Relaxed structures from a DFT study of Al on W's site beside a vacancy of S in free-standing monolayer 2H-WS2

They can include metastable forms and reference structures, such as a clean host or a free molecule. Learned potentials proposed many of the starting structures, and made any amorphous part.

A slab (AlS71W35, charge +2, net moment 1 μB), relaxed in r2SCAN+rVV10:
107
Lattice="19.0199 0 0 -9.5099 16.4717 0 0 0 19" pbc="T T F"
S -7.793 15.48 7.846
S 7.792 15.48 7.846
S -1.614 4.632 7.948
S 1.612 4.633 7.947
S 9.51 12.759 7.946
S -4.684 15.536 7.947
S 4.683 15.537 7.948
S 9.509 1.84 8.011
S 3.178 1.853 7.964
S 6.351 1.851 7.995
S 12.667 1.851 7.995
S 15.84 1.854 7.964
S 4.769 4.591 8.011
S 7.928 4.582 8.022
S 11.09 4.582 8.022
S 14.249 4.591 8.012
S -3.179 7.334 8.014
S -0.001 7.336 8.009
S 3.178 7.334 8.014
S 6.341 7.318 8.016
S 9.509 7.312 8.021
S 12.677 7.318 8.017
S -4.744 10.048 8.008
S 4.743 10.048 8.007
S 7.917 10.037 8
S 11.102 10.037 8
S -1.583 10.067 8.007
S 1.581 10.067 8.007
S -6.294 12.752 7.96
S -3.149 12.797 7.995
S -0.001 12.807 8.003
S 3.147 12.797 7.995
S 6.293 12.752 7.96
S -1.57 15.56 8
S 1.568 15.56 8
S 0 1.687 8.345
Al 9.509 16.038 9.264
W -1.614 2.891 9.494
W 1.612 2.893 9.493
W 9.509 10.97 9.549
W -7.886 13.661 9.486
W -4.745 13.723 9.538
W 4.744 13.723 9.537
W 7.885 13.662 9.486
W -6.272 16.455 9.47
W 6.272 16.456 9.469
W 6.346 0.009 9.551
W 9.509 0.007 9.571
W 12.672 0.009 9.551
W 7.925 2.747 9.578
W 11.093 2.747 9.579
W 4.751 2.751 9.553
W 14.267 2.751 9.553
W -3.172 5.504 9.58
W -0.001 5.478 9.554
W 3.17 5.504 9.579
W 6.342 5.498 9.585
W 9.509 5.49 9.589
W 12.676 5.498 9.586
W -1.591 8.244 9.574
W 1.589 8.244 9.574
W 4.758 8.234 9.583
W 7.922 8.228 9.582
W 11.096 8.228 9.582
W 14.26 8.234 9.583
W -3.165 10.977 9.571
W -0.001 10.982 9.574
W 3.164 10.977 9.571
W 6.332 10.963 9.561
W 12.686 10.964 9.561
W -1.58 13.727 9.566
W 1.578 13.727 9.565
S -7.947 15.626 10.952
S 7.947 15.627 10.951
S 3.073 1.831 11.063
S 6.323 1.83 11.128
S 9.509 1.83 11.144
S 12.694 1.83 11.128
S 15.944 1.832 11.063
S -1.568 4.587 11.144
S 1.567 4.588 11.145
S 4.752 4.569 11.134
S 14.266 4.569 11.135
S -3.171 7.328 11.146
S -0.001 7.313 11.124
S 3.169 7.328 11.146
S -4.754 10.069 11.139
S -1.585 10.07 11.141
S 1.583 10.07 11.141
S 4.752 10.069 11.139
S 7.926 10.069 11.13
S 11.092 10.069 11.13
S -6.338 12.814 11.101
S -3.173 12.818 11.123
S -0.001 12.816 11.136
S 3.171 12.818 11.123
S 6.337 12.814 11.101
S 9.509 12.827 11.067
S -4.756 15.563 11.094
S -1.591 15.562 11.127
S 1.589 15.562 11.127
S 4.755 15.563 11.093
S 7.922 4.573 11.15
S 11.095 4.573 11.151
S 6.34 7.323 11.154
S 9.509 7.321 11.151
S 12.678 7.323 11.154

A slab (AlS71W35, charge +2, net moment 3 μB), relaxed in r2SCAN+rVV10:
107
Lattice="19.0199 0 0 -9.5099 16.4717 0 0 0 19" pbc="T T F"
S 3.19 1.846 7.95
S -6.293 12.755 7.947
S 6.291 12.756 7.947
S 9.509 12.777 7.945
S -7.804 15.484 7.856
S -4.688 15.537 7.942
S 4.687 15.538 7.944
S 7.802 15.484 7.858
S 6.351 1.85 7.981
S 9.51 1.84 7.992
S 15.829 1.846 7.954
S 12.668 1.85 7.985
S -1.619 4.618 7.955
S 1.616 4.618 7.952
S 4.767 4.594 7.996
S 7.93 4.583 8.002
S 11.091 4.583 8.004
S 14.251 4.594 8
S -3.18 7.329 8.003
S -0.001 7.323 8.007
S 3.178 7.33 8
S 6.341 7.32 7.998
S 9.51 7.317 8.001
S 12.678 7.319 8.001
S -4.745 10.05 7.993
S 7.919 10.044 7.985
S 11.1 10.044 7.986
S -1.582 10.06 7.995
S 1.58 10.06 7.994
S 4.744 10.05 7.991
S -3.15 12.795 7.983
S -0.001 12.805 7.988
S 3.149 12.796 7.982
S -1.569 15.558 7.984
S 1.569 15.558 7.985
S -0.002 1.709 8.393
Al 9.509 16.039 9.297
W 6.351 0.008 9.537
W 12.667 0.008 9.54
W 4.758 2.753 9.545
W 14.26 2.753 9.55
W -1.656 2.875 9.515
W 1.655 2.875 9.512
W 6.332 10.966 9.547
W 9.509 10.976 9.536
W 12.686 10.966 9.548
W -7.871 13.663 9.486
W -4.746 13.72 9.527
W 4.744 13.719 9.528
W 7.87 13.663 9.486
W -6.267 16.461 9.471
W 6.265 16.461 9.475
W 9.509 0.008 9.555
W 7.929 2.748 9.559
W 11.089 2.749 9.562
W -3.178 5.506 9.573
W -0.001 5.473 9.556
W 3.177 5.506 9.569
W 6.344 5.498 9.567
W 9.509 5.494 9.569
W 12.675 5.498 9.571
W -1.59 8.239 9.566
W 1.588 8.239 9.564
W 4.759 8.235 9.566
W 7.923 8.231 9.562
W 11.096 8.231 9.564
W 14.26 8.236 9.569
W -3.165 10.974 9.558
W -0.001 10.98 9.56
W 3.163 10.974 9.556
W -1.579 13.725 9.551
W 1.577 13.725 9.551
S -7.937 15.613 10.966
S 7.936 15.612 10.967
S 3.121 1.817 11.069
S 6.334 1.832 11.112
S 9.508 1.831 11.127
S 12.683 1.831 11.116
S 15.899 1.817 11.073
S -1.579 4.586 11.144
S 1.579 4.585 11.141
S 4.761 4.576 11.122
S 7.927 4.575 11.131
S 11.09 4.575 11.133
S 14.257 4.576 11.126
S -3.175 7.331 11.136
S 0 7.316 11.119
S 3.174 7.331 11.133
S 6.342 7.324 11.134
S 9.509 7.324 11.132
S 12.675 7.325 11.137
S -4.754 10.07 11.126
S -1.583 10.068 11.128
S 1.583 10.068 11.127
S 4.752 10.069 11.123
S 7.928 10.07 11.114
S 11.09 10.07 11.115
S -6.33 12.808 11.098
S -3.171 12.814 11.109
S -0.001 12.814 11.121
S 3.169 12.813 11.109
S 6.328 12.807 11.098
S 9.509 12.832 11.058
S -4.747 15.558 11.084
S -1.586 15.56 11.113
S 1.583 15.559 11.114
S 4.745 15.556 11.087

A slab (AlS71W35, net moment 1 μB), relaxed in r2SCAN+rVV10:
107
Lattice="19.0199 0 0 -9.5099 16.4717 0 0 0 19" pbc="T T F"
S -7.802 15.49 7.847
S 7.8 15.489 7.847
S 9.509 12.746 7.945
S 3.18 1.85 7.965
S 6.347 1.847 8
S 9.51 1.838 8.017
S 12.672 1.847 8
S 15.839 1.85 7.965
S -1.61 4.621 7.96
S 1.609 4.621 7.959
S 4.763 4.592 8.016
S 7.926 4.581 8.026
S 11.093 4.581 8.026
S 14.256 4.592 8.016
S -3.177 7.333 8.017
S -0.001 7.339 8.009
S 3.175 7.333 8.017
S 6.339 7.318 8.024
S 9.509 7.312 8.025
S 12.68 7.318 8.024
S 7.916 10.038 8.006
S 11.103 10.038 8.006
S -4.746 10.052 8.011
S -1.583 10.068 8.012
S 1.582 10.068 8.012
S 4.745 10.052 8.011
S -6.312 12.765 7.969
S -3.155 12.798 8
S -0.001 12.809 8.007
S 3.154 12.798 8
S 6.311 12.765 7.968
S -4.694 15.537 7.957
S 4.693 15.537 7.957
S -1.572 15.558 8.004
S 1.571 15.558 8.004
S -0.001 1.664 8.366
Al 9.509 15.975 9.296
W -1.603 2.863 9.499
W 1.602 2.863 9.499
W -4.751 13.721 9.542
W 4.749 13.721 9.542
W 7.922 13.667 9.495
W 11.096 13.667 9.495
W -6.282 16.466 9.476
W 6.281 16.466 9.476
W 6.346 0.004 9.554
W 9.509 0.004 9.574
W 12.673 0.004 9.554
W 7.923 2.746 9.581
W 11.096 2.746 9.581
W 4.75 2.752 9.556
W 14.269 2.752 9.556
W -3.166 5.507 9.582
W -0.001 5.489 9.555
W 3.165 5.507 9.582
W 6.339 5.494 9.588
W 9.509 5.489 9.592
W 12.68 5.494 9.588
W -4.755 8.237 9.586
W -1.588 8.243 9.576
W 1.587 8.243 9.576
W 4.754 8.237 9.585
W 7.923 8.228 9.585
W 11.096 8.228 9.585
W -6.33 10.97 9.565
W -3.168 10.979 9.574
W -0.001 10.983 9.575
W 3.167 10.979 9.573
W 6.329 10.97 9.565
W 9.509 10.962 9.553
W -1.582 13.727 9.568
W 1.581 13.727 9.568
S -7.947 15.63 10.975
S 7.946 15.629 10.975
S 3.09 1.826 11.067
S 6.321 1.828 11.128
S 9.509 1.828 11.143
S 12.697 1.828 11.129
S 15.929 1.826 11.067
S -1.56 4.579 11.141
S 1.56 4.579 11.141
S 4.746 4.569 11.137
S 14.273 4.569 11.137
S -3.167 7.328 11.148
S 0 7.316 11.127
S 3.166 7.328 11.148
S -4.754 10.072 11.142
S -1.584 10.071 11.14
S 1.583 10.071 11.14
S 4.753 10.072 11.141
S 7.924 10.069 11.132
S 11.095 10.069 11.132
S -6.353 12.821 11.103
S -3.177 12.818 11.125
S -0.001 12.816 11.136
S 3.176 12.818 11.125
S 6.352 12.821 11.103
S 9.509 12.812 11.087
S -4.763 15.562 11.093
S -1.591 15.56 11.129
S 1.59 15.56 11.129
S 4.762 15.562 11.093
S 7.921 4.571 11.151
S 11.098 4.571 11.151
S 6.337 7.322 11.152
S 9.509 7.32 11.153
S 12.681 7.322 11.153

A slab (AlS71W35, net moment 3 μB), relaxed in r2SCAN+rVV10:
107
Lattice="19.0199 0 0 -9.5099 16.4717 0 0 0 19" pbc="T T F"
S -7.789 15.5 7.847
S 7.788 15.5 7.847
S 9.509 12.761 7.937
S 6.349 1.844 8.011
S 9.509 1.837 8.025
S 12.669 1.844 8.011
S 3.172 1.862 7.974
S 15.846 1.862 7.974
S -1.6 4.613 7.967
S 1.599 4.613 7.967
S 4.76 4.589 8.02
S 7.926 4.579 8.029
S 11.093 4.579 8.029
S 14.258 4.589 8.02
S -3.175 7.329 8.018
S -0.001 7.335 8.018
S 3.173 7.329 8.018
S 6.338 7.317 8.022
S 9.509 7.313 8.022
S 12.68 7.317 8.022
S 7.915 10.043 8
S 11.103 10.043 8
S -4.745 10.053 8.009
S -1.582 10.066 8.015
S 1.581 10.066 8.015
S 4.743 10.053 8.009
S -6.307 12.77 7.966
S -3.151 12.799 8.003
S -0.001 12.808 8.013
S 3.149 12.799 8.003
S 6.305 12.77 7.966
S -4.686 15.541 7.966
S 4.685 15.541 7.966
S -1.57 15.557 8.012
S 1.568 15.557 8.012
S -0.001 1.721 8.243
Al 9.509 16.075 9.246
W -1.61 2.86 9.528
W 1.608 2.859 9.529
W 9.509 10.972 9.544
W -4.746 13.721 9.544
W 4.745 13.721 9.544
W 7.919 13.681 9.485
W 11.099 13.681 9.485
W -6.279 16.46 9.488
W 6.278 16.46 9.488
W 6.351 0.003 9.565
W 9.509 0.003 9.583
W 12.667 0.003 9.565
W 4.75 2.75 9.566
W 7.923 2.747 9.588
W 11.095 2.747 9.588
W 14.268 2.75 9.566
W -3.166 5.502 9.582
W -0.001 5.487 9.563
W 3.165 5.502 9.582
W 6.338 5.495 9.589
W 9.509 5.492 9.592
W 12.68 5.495 9.589
W -4.756 8.237 9.584
W -1.589 8.241 9.581
W 1.587 8.242 9.581
W 4.754 8.237 9.584
W 7.924 8.232 9.58
W 11.095 8.232 9.58
W -6.332 10.974 9.56
W -3.168 10.978 9.575
W -0.001 10.981 9.58
W 3.166 10.978 9.575
W 6.33 10.973 9.56
W -1.581 13.725 9.575
W 1.58 13.725 9.575
S -7.964 15.637 10.954
S 7.962 15.638 10.954
S 3.101 1.817 11.076
S 6.326 1.828 11.137
S 12.693 1.828 11.137
S 15.917 1.817 11.076
S 4.748 4.572 11.141
S 14.271 4.572 11.141
S -3.17 7.327 11.147
S -0.001 7.32 11.134
S 3.169 7.327 11.147
S 6.34 7.326 11.15
S 9.509 7.326 11.149
S 12.679 7.326 11.15
S -4.758 10.073 11.139
S -1.587 10.07 11.144
S 1.585 10.07 11.144
S 4.757 10.073 11.139
S 7.927 10.076 11.125
S 11.092 10.076 11.125
S -6.356 12.826 11.097
S -3.178 12.815 11.129
S -0.001 12.812 11.142
S 3.176 12.815 11.129
S 6.355 12.826 11.096
S 9.509 12.826 11.074
S -4.758 15.555 11.103
S -1.588 15.556 11.139
S 1.586 15.556 11.139
S 4.756 15.555 11.103
S 9.509 1.83 11.151
S -1.564 4.584 11.15
S 1.562 4.583 11.15
S 7.922 4.576 11.153
S 11.096 4.576 11.153

A slab (AlS71W35, charge +1), relaxed in r2SCAN+rVV10:
107
Lattice="19.0199 0 0 -9.5099 16.4717 0 0 0 19" pbc="T T F"
S -7.792 15.484 7.84
S 7.79 15.484 7.84
S 9.509 12.729 7.938
S 3.16 1.849 7.977
S 6.343 1.849 8.003
S 9.509 1.838 8.021
S 12.675 1.849 8.004
S 15.858 1.849 7.977
S -1.61 4.642 7.952
S 1.608 4.642 7.952
S 4.764 4.589 8.019
S 7.925 4.579 8.031
S 11.093 4.579 8.032
S 14.254 4.589 8.02
S -3.18 7.338 8.023
S -0.001 7.349 8.012
S 3.178 7.338 8.022
S 6.34 7.316 8.027
S 9.509 7.306 8.028
S 12.678 7.316 8.027
S 7.914 10.031 8.009
S 11.104 10.031 8.009
S -4.747 10.052 8.015
S -1.584 10.073 8.016
S 1.583 10.073 8.016
S 4.745 10.052 8.014
S -6.313 12.76 7.972
S -3.155 12.8 8.005
S -0.001 12.811 8.013
S 3.153 12.8 8.004
S 6.311 12.76 7.972
S -4.692 15.534 7.959
S 4.69 15.534 7.959
S -1.574 15.56 8.011
S 1.572 15.561 8.011
S -0.001 1.664 8.367
Al 9.509 15.955 9.272
W -1.584 2.907 9.496
W 1.582 2.906 9.495
W -4.751 13.721 9.547
W 4.75 13.721 9.547
W 7.934 13.659 9.492
W 11.084 13.66 9.492
W -6.286 16.447 9.479
W 6.284 16.447 9.479
W 6.34 0.008 9.56
W 9.509 0.006 9.58
W 12.679 0.009 9.56
W 7.921 2.745 9.586
W 11.097 2.745 9.587
W 4.743 2.75 9.559
W 14.275 2.75 9.559
W -3.168 5.506 9.587
W -0.001 5.493 9.556
W 3.166 5.507 9.586
W 6.337 5.494 9.593
W 9.509 5.487 9.597
W 12.681 5.494 9.594
W -1.591 8.249 9.581
W 1.589 8.249 9.581
W 4.757 8.237 9.591
W 7.924 8.223 9.59
W 11.094 8.223 9.59
W 14.261 8.237 9.591
W -6.332 10.966 9.569
W -3.17 10.98 9.58
W -0.001 10.986 9.582
W 3.169 10.98 9.579
W 6.33 10.965 9.569
W 9.509 10.954 9.556
W -1.583 13.728 9.575
W 1.581 13.728 9.575
S -7.951 15.63 10.969
S 7.949 15.63 10.969
S 3.056 1.834 11.06
S 6.315 1.83 11.135
S 12.703 1.83 11.135
S 15.963 1.834 11.061
S 4.745 4.566 11.141
S 14.273 4.566 11.141
S -0.001 7.322 11.13
S -4.757 10.072 11.148
S -1.586 10.074 11.147
S 1.585 10.074 11.147
S 4.755 10.072 11.148
S 7.924 10.064 11.137
S 11.094 10.064 11.137
S -6.359 12.82 11.104
S -3.179 12.819 11.132
S -0.001 12.818 11.143
S 3.177 12.819 11.131
S 6.357 12.82 11.103
S 9.509 12.802 11.091
S -4.764 15.561 11.101
S -1.594 15.563 11.134
S 1.592 15.563 11.134
S 4.763 15.56 11.101
S 9.509 1.829 11.151
S -1.559 4.595 11.154
S 1.558 4.595 11.153
S 7.92 4.57 11.157
S 11.098 4.57 11.157
S -3.17 7.331 11.152
S 3.168 7.33 11.152
S 6.338 7.32 11.159
S 9.509 7.316 11.16
S 12.68 7.32 11.16

A slab (AlS71W35, charge +1, net moment 2 μB), relaxed in r2SCAN+rVV10:
107
Lattice="19.0199 0 0 -9.5099 16.4717 0 0 0 19" pbc="T T F"
S 3.199 1.856 7.949
S 15.819 1.856 7.949
S -1.615 4.612 7.95
S 1.613 4.612 7.95
S 9.509 12.777 7.95
S -7.803 15.487 7.859
S -4.688 15.54 7.946
S 4.686 15.54 7.946
S 7.802 15.487 7.859
S 6.355 1.849 7.988
S 9.509 1.84 8.003
S 12.663 1.849 7.988
S 4.769 4.594 8.004
S 7.929 4.584 8.012
S 11.089 4.584 8.012
S 14.249 4.594 8.004
S -3.177 7.33 8.003
S -0.001 7.325 8.001
S 3.176 7.33 8.003
S 6.341 7.32 8.009
S 9.509 7.317 8.012
S 12.677 7.32 8.009
S -4.744 10.049 7.999
S 4.743 10.049 7.999
S 7.918 10.045 7.993
S 11.1 10.045 7.993
S -1.582 10.062 7.998
S 1.58 10.062 7.998
S -6.292 12.758 7.953
S -3.149 12.797 7.987
S -0.001 12.805 7.994
S 3.147 12.797 7.987
S 6.29 12.758 7.953
S -1.569 15.558 7.99
S 1.567 15.558 7.99
S -0.001 1.678 8.367
Al 9.509 16.045 9.302
W 3.236 0.004 9.467
W 6.353 0.005 9.543
W 12.665 0.005 9.543
W 15.782 0.004 9.468
W 4.76 2.754 9.547
W 14.258 2.754 9.547
W -1.639 2.852 9.493
W 1.638 2.852 9.493
W -0.001 5.473 9.547
W 9.509 10.976 9.542
W -7.873 13.67 9.488
W -4.743 13.721 9.531
W 4.741 13.721 9.531
W 7.871 13.67 9.488
W 9.509 0.005 9.562
W 7.926 2.75 9.569
W 11.092 2.75 9.569
W -3.172 5.505 9.57
W 3.17 5.505 9.571
W 6.344 5.498 9.575
W 9.509 5.493 9.579
W 12.674 5.498 9.575
W -1.589 8.237 9.565
W 1.587 8.237 9.565
W 4.755 8.234 9.573
W 7.922 8.234 9.572
W 11.096 8.234 9.572
W 14.263 8.234 9.573
W -6.332 10.968 9.553
W -3.164 10.976 9.561
W -0.001 10.979 9.563
W 3.162 10.976 9.561
W 6.33 10.968 9.553
W -1.58 13.726 9.556
W 1.578 13.726 9.556
S -7.938 15.619 10.964
S 7.936 15.619 10.964
S 3.11 1.827 11.068
S 6.331 1.829 11.119
S 9.509 1.83 11.132
S 12.687 1.829 11.119
S 15.908 1.827 11.069
S -1.572 4.573 11.128
S 1.57 4.573 11.128
S 4.754 4.573 11.126
S 7.924 4.576 11.14
S 11.094 4.576 11.14
S 14.264 4.573 11.126
S -3.17 7.325 11.137
S -0.001 7.306 11.115
S 3.168 7.326 11.137
S 6.34 7.325 11.141
S 9.509 7.325 11.139
S 12.678 7.325 11.141
S -4.752 10.069 11.128
S -1.583 10.065 11.129
S 1.581 10.065 11.129
S 4.75 10.069 11.128
S 7.926 10.074 11.12
S 11.092 10.074 11.12
S -6.331 12.813 11.098
S -3.17 12.815 11.113
S -0.001 12.813 11.124
S 3.169 12.815 11.113
S 6.329 12.813 11.098
S 9.509 12.836 11.06
S -4.754 15.564 11.083
S -1.587 15.559 11.119
S 1.585 15.559 11.119
S 4.752 15.564 11.084

A slab (AlS71W35, charge +1, net moment 4 μB), relaxed in r2SCAN+rVV10:
107
Lattice="19.0199 0 0 -9.5099 16.4717 0 0 0 19" pbc="T T F"
S 9.509 12.786 7.949
S -7.802 15.486 7.857
S 7.801 15.487 7.858
S 6.349 1.845 7.996
S 9.51 1.839 8.007
S 12.67 1.845 7.998
S 3.176 1.857 7.96
S 15.842 1.857 7.963
S -1.603 4.611 7.958
S 1.6 4.61 7.956
S 4.761 4.591 8.004
S 7.927 4.58 8.013
S 11.093 4.58 8.014
S 14.258 4.591 8.007
S -3.175 7.326 8.008
S -0.001 7.332 8.008
S 3.174 7.326 8.006
S 6.339 7.317 8.007
S 9.51 7.315 8.009
S 12.68 7.317 8.009
S -4.744 10.05 8.001
S 7.918 10.046 7.99
S 11.101 10.046 7.99
S -1.581 10.063 8.003
S 1.58 10.063 8.002
S 4.742 10.051 7.999
S -6.29 12.759 7.95
S -3.149 12.798 7.992
S -0.001 12.807 7.999
S 3.148 12.799 7.992
S 6.289 12.759 7.95
S -4.69 15.543 7.951
S 4.689 15.544 7.953
S -1.569 15.558 7.997
S 1.568 15.558 7.997
S -0.001 1.741 8.208
Al 9.509 16.144 9.255
W -1.613 2.859 9.523
W 1.612 2.858 9.521
W 9.509 10.978 9.538
W -7.868 13.674 9.485
W -4.746 13.722 9.534
W 4.744 13.722 9.535
W 7.867 13.674 9.485
W -6.271 16.465 9.481
W 6.27 16.466 9.484
W 6.352 0.003 9.55
W 9.509 0.006 9.568
W 12.667 0.003 9.552
W 7.926 2.748 9.572
W 11.093 2.748 9.573
W 4.751 2.752 9.553
W 14.267 2.752 9.557
W -3.169 5.499 9.573
W -0.001 5.482 9.553
W 3.167 5.498 9.57
W 6.34 5.495 9.575
W 9.509 5.493 9.578
W 12.679 5.495 9.578
W -1.588 8.24 9.571
W 1.587 8.24 9.569
W 4.755 8.234 9.571
W 7.922 8.233 9.568
W 11.097 8.233 9.569
W 14.264 8.234 9.574
W -6.333 10.97 9.552
W -3.165 10.976 9.565
W 0 10.981 9.568
W 3.163 10.976 9.563
W 6.332 10.97 9.551
W -1.579 13.727 9.561
W 1.578 13.727 9.562
S -7.964 15.627 10.951
S 7.964 15.626 10.952
S 3.111 1.818 11.066
S 6.329 1.83 11.122
S 9.509 1.832 11.137
S 12.689 1.83 11.125
S 15.908 1.818 11.069
S -1.563 4.579 11.143
S 1.563 4.579 11.141
S 4.751 4.574 11.129
S 7.923 4.576 11.139
S 11.094 4.576 11.141
S 14.267 4.574 11.132
S -3.17 7.325 11.138
S 0 7.318 11.124
S 3.169 7.324 11.135
S 6.34 7.324 11.138
S 9.509 7.326 11.136
S 12.678 7.324 11.141
S -4.754 10.069 11.129
S -1.584 10.068 11.134
S 1.584 10.068 11.133
S 4.753 10.068 11.127
S 7.928 10.074 11.117
S 11.09 10.075 11.117
S -6.333 12.815 11.101
S -3.173 12.815 11.117
S -0.001 12.813 11.13
S 3.171 12.815 11.117
S 6.332 12.815 11.101
S 9.509 12.842 11.053
S -4.753 15.557 11.095
S -1.586 15.558 11.125
S 1.584 15.558 11.126
S 4.752 15.556 11.097

A slab (AlS71W35, charge +1), relaxed in HSE06:
107
Lattice="18.9535 0 0 -9.4768 16.4142 0 0 0 19" pbc="T T F"
S -7.761 15.422 7.844
S 7.76 15.422 7.844
S -1.605 4.635 7.944
S 1.605 4.635 7.944
S 9.477 12.681 7.945
S 3.145 1.84 7.982
S 6.32 1.842 8.007
S 9.477 1.832 8.025
S 12.633 1.842 8.007
S 15.808 1.84 7.982
S 4.748 4.573 8.02
S 7.898 4.562 8.036
S 11.055 4.562 8.036
S 14.205 4.573 8.02
S -3.169 7.314 8.024
S 0 7.334 8.008
S 3.169 7.314 8.024
S 6.318 7.289 8.032
S 9.477 7.279 8.034
S 12.635 7.289 8.032
S -4.73 10.016 8.019
S -1.579 10.041 8.018
S 1.579 10.041 8.018
S 4.73 10.016 8.019
S 7.887 9.993 8.015
S 11.066 9.993 8.015
S -6.29 12.713 7.977
S 6.29 12.713 7.976
S -3.143 12.755 8.008
S 0 12.768 8.016
S 3.143 12.755 8.008
S -4.674 15.478 7.961
S -1.568 15.506 8.014
S 1.567 15.506 8.014
S 4.674 15.478 7.961
S 0 1.666 8.319
Al 9.477 15.907 9.268
W -1.555 2.908 9.48
W 1.555 2.908 9.48
W 0 5.483 9.543
W 7.907 13.607 9.493
W 11.046 13.607 9.493
W -4.734 13.673 9.546
W 4.734 13.673 9.546
W -6.263 16.383 9.479
W 6.263 16.383 9.479
W 6.316 0.008 9.558
W 9.477 0.007 9.579
W 12.637 0.008 9.558
W 4.725 2.743 9.555
W 7.893 2.734 9.586
W 11.06 2.734 9.586
W 14.228 2.743 9.555
W -3.155 5.486 9.582
W 3.154 5.486 9.582
W 6.314 5.473 9.592
W 9.477 5.466 9.598
W 12.64 5.473 9.592
W -1.584 8.223 9.577
W 1.584 8.223 9.577
W 4.741 8.208 9.59
W 7.897 8.192 9.591
W 11.057 8.192 9.591
W 14.212 8.208 9.59
W -6.308 10.926 9.569
W -3.159 10.942 9.578
W 0 10.949 9.58
W 3.158 10.942 9.578
W 6.308 10.926 9.569
W 9.477 10.913 9.557
W -1.577 13.68 9.574
W 1.577 13.68 9.574
S 3.034 1.83 11.044
S 15.919 1.83 11.044
S -7.921 15.571 10.963
S 7.921 15.571 10.963
S 6.289 1.823 11.128
S 9.477 1.822 11.145
S 12.664 1.823 11.128
S 4.725 4.548 11.135
S 14.228 4.548 11.135
S -1.545 4.582 11.141
S 1.545 4.582 11.141
S -3.155 7.304 11.144
S 0 7.299 11.12
S 3.155 7.304 11.144
S -4.738 10.036 11.143
S -1.58 10.039 11.14
S 1.579 10.04 11.14
S 4.738 10.036 11.143
S 7.896 10.027 11.133
S 11.057 10.027 11.133
S -6.335 12.773 11.099
S -3.167 12.774 11.126
S 0 12.775 11.137
S 3.167 12.774 11.126
S 6.335 12.773 11.099
S 9.477 12.754 11.086
S -4.747 15.506 11.096
S -1.588 15.509 11.128
S 1.588 15.509 11.128
S 4.747 15.506 11.096
S 7.892 4.552 11.152
S 11.062 4.552 11.152
S 6.315 7.292 11.155
S 9.477 7.288 11.156
S 12.638 7.293 11.155

A slab (AlS71W35, charge +1, net moment 2 μB), relaxed in HSE06:
107
Lattice="18.9535 0 0 -9.4768 16.4142 0 0 0 19" pbc="T T F"
S -1.611 4.598 7.947
S 1.61 4.598 7.947
S -7.775 15.424 7.863
S 7.775 15.424 7.863
S -4.671 15.485 7.946
S 4.67 15.485 7.946
S 6.333 1.843 7.991
S 9.477 1.834 8.006
S 12.62 1.843 7.991
S 15.764 1.85 7.951
S 3.19 1.85 7.951
S 4.754 4.579 8.005
S 7.902 4.569 8.016
S 11.052 4.569 8.016
S 14.199 4.579 8.005
S -3.166 7.304 8.007
S 0 7.303 8
S 3.165 7.304 8.006
S 6.32 7.295 8.013
S 9.477 7.292 8.017
S 12.634 7.295 8.014
S -4.727 10.013 8.004
S -1.576 10.027 8.001
S 1.575 10.027 8.001
S 4.726 10.013 8.004
S 7.891 10.01 7.998
S 11.062 10.01 7.998
S -6.265 12.709 7.954
S 6.264 12.709 7.954
S 9.477 12.735 7.96
S -3.136 12.752 7.991
S 0 12.761 7.997
S 3.136 12.752 7.99
S -1.562 15.504 7.992
S 1.562 15.504 7.992
S 0 1.681 8.313
Al 9.477 16.014 9.296
W 3.228 0.006 9.464
W 6.33 0.004 9.54
W 12.623 0.004 9.54
W 15.725 0.005 9.464
W 4.744 2.747 9.543
W 14.21 2.747 9.543
W -1.617 2.841 9.482
W 1.617 2.841 9.482
W 0 5.457 9.539
W 9.477 10.936 9.543
W -7.833 13.618 9.488
W 7.833 13.618 9.488
W -4.726 13.674 9.53
W 4.725 13.673 9.529
W 9.477 0.005 9.559
W 7.899 2.74 9.567
W 11.054 2.74 9.567
W -3.159 5.483 9.567
W 3.159 5.484 9.567
W 6.321 5.479 9.574
W 9.477 5.474 9.579
W 12.632 5.479 9.575
W -4.738 8.204 9.573
W -1.582 8.208 9.562
W 1.582 8.208 9.562
W 4.738 8.204 9.572
W 7.895 8.205 9.573
W 11.058 8.205 9.573
W -6.307 10.929 9.554
W -3.152 10.937 9.56
W 0 10.941 9.562
W 3.151 10.937 9.56
W 6.307 10.929 9.554
W -1.573 13.679 9.554
W 1.572 13.679 9.554
S -7.911 15.564 10.956
S 7.91 15.563 10.956
S 3.098 1.822 11.056
S 6.308 1.823 11.111
S 9.477 1.824 11.126
S 12.645 1.823 11.111
S 15.856 1.821 11.056
S -1.561 4.555 11.117
S 1.561 4.555 11.117
S 4.736 4.557 11.12
S 7.897 4.559 11.135
S 11.057 4.559 11.135
S 14.217 4.557 11.12
S -3.155 7.298 11.13
S 0 7.279 11.107
S 3.155 7.298 11.13
S 6.317 7.298 11.137
S 9.477 7.299 11.135
S 12.636 7.298 11.137
S -4.733 10.032 11.124
S -1.576 10.03 11.123
S 1.576 10.03 11.123
S 4.732 10.032 11.124
S 7.899 10.039 11.117
S 11.054 10.039 11.117
S -6.302 12.767 11.098
S -3.158 12.772 11.107
S 0 12.769 11.118
S 3.157 12.772 11.107
S 6.302 12.766 11.098
S 9.477 12.795 11.051
S -4.738 15.511 11.077
S -1.581 15.506 11.112
S 1.581 15.506 11.112
S 4.738 15.511 11.077
